Computed values

## CsNa2I3 [Immm]
r²SCAN+rVV10 results
quadrupole coupling size (Na): 0.887 MHz
highest NQR line (Na): 0.474 MHz